When Li2TeF6 (No. 162) is calculated with LDA, the electron band mass is 1.36 mₑ.